Calculations on ScPt6Ag [P4/mmm] (+1.6% biaxial strain in the (001) plane, other dimensions held) with HSE06 yield a D(E) averaged from about 0.2 eV below to about 0.2 eV above E_F of 0.797 states/eV per atom, an E(ε) − E(0) of 11.50 meV per atom and a mean biaxial stress (tension positive) of 6.724 GPa.